We ran r2SCAN+rVV10 on the reaction N-GaMe2* + NH3 + NH3 → N-GaMe(NH2)* + CH4 + NH3 (co-reactant's ligand exchange; following N-H* + GaMe3 → N-GaMe2* + CH4; the grafted Ga is bonded to one N and one NH2 of the surface) on GaN(10-10), with one NH2 on each top Ga and one H on each top N (0.99 nm² cell) and found that its highest occupied level of the slab relative to the vacuum level before the reaction is -5.18 eV, its pre-reaction slab LUMO (vs. vacuum) is -2.62 eV and its Δμ_z per cell at the TS relative to the surface before reaction (z along the outward normal) is 0.46 e Å.

When the reaction SiH4 → SiH3* + H* (dissociative adsorption) on clean (-111) face of m-HfO2 (cell area 1.31 nm²) is calculated with r2SCAN+rVV10, the highest occupied level of the slab relative to the vacuum level before the reaction is -6.86 eV, the pre-reaction slab LUMO (vs. vacuum) is -2.34 eV and the Δμ_z per cell at the TS relative to the surface before reaction (z along the outward normal) is -0.16 e Å.